First-principles data

The band of the Hf-O stretch of OH bonded to Hf (mixed with the bend of OH bonded to Hf; the higher in wavenumber of 2 such; one mode per cell) at the reacting site before the step Hf-O-H* + HfCl4 → Hf-O-HfCl3* + HCl (earlier: HfCl4 binds at O-H and loses Cl as HCl, then H2O replaces the grafted group's Cl with OH, releasing HCl (three times)) on (101) surface of α-cristobalite SiO2 with 4.9 Q³ silanols/nm² (cell area 1.6 nm²) was studied in r2SCAN+rVV10 (remark: less sure, as it couples to atoms that were held), where its weight of the assigned motion in the band equals 51 %.